Calculated properties

With PBEsol, we obtain for ordered ZnSe<sub>0.5</sub>S<sub>0.5</sub> (space group P-4m2, No. 115) a highest zone-centre vibration of the computed cell of 303.4 cm⁻¹.